| compound | symmetry | system | functional | remark | result | experiment |
|---|---|---|---|---|---|---|
| MnAl2Te4 | #121 | +3.38% shear strain between [001] and [110] | mTASK | - | max. atomic spin moment ms 4.588 μB | - |
| HfVI6 | #12 | +0.75% biaxial strain in the (0001) plane | HSE06+D3(BJ) | - | max. atomic spin moment ms 2.580 μB | - |
| SrMoF6 | #149 | - | mBJ | - | max. atomic spin moment ms 1.727 μB | - |
| VS2 | Pa-3 | - | DFT (r2SCAN) | - | max. atomic spin moment ms 2.474 μB | - |
| NdInOSe2 | #129 | at 4.5 GPa | hybrid DFT (HSE06) | - | max. atomic spin moment ms 2.879 μB | - |
| VO2 | #194 | - | HSE03 | - | max. atomic spin moment ms 1.003 μB | - |
| Ca2FeO3 | #71 | - | PBEsol+SOC | not the ground state | max. atomic spin moment ms 3.488 μB; magnitude of the largest atomic orbital magnetic moment 0.057 μB | - |
| Sr2CoZnO2Se2 | #156 | -1.5% uniaxial strain along [11-20] | PBEsol+SOC | not the ground state | max. atomic spin moment ms 2.313 μB; magnitude of the largest atomic orbital magnetic moment 0.153 μB | - |
| CsErS2 | R-3m | - | hybrid DFT (HSE06) | - | max. atomic spin moment ms 2.998 μB | - |
| Cu3UO4 | #139 | - | r2SCAN+SOC | - | max. atomic spin moment ms 1.202 μB; magnitude of the largest atomic orbital magnetic moment 0.660 μB | - |
| Pr2Zr2O5S2 | #139 | - | HISS | - | max. atomic spin moment ms 1.942 μB | - |
| FeTaO4 | #119 | -3.6% biaxial strain in the (001) plane | r2SCAN0 | - | max. atomic spin moment ms 4.239 μB | unstrained FeTaO4 (P42/mnm): ordered moment 2.96 μB (for Fe, 77 K) |